DFT results

Q: What does DFT-r2SCAN give for AuGdNd$_{2}$O$_{6}$ (P$\bar{1}$, no. 2)?
A: The net magnetic moment excluding Nd 4f moments is 0.00 μB per formula unit.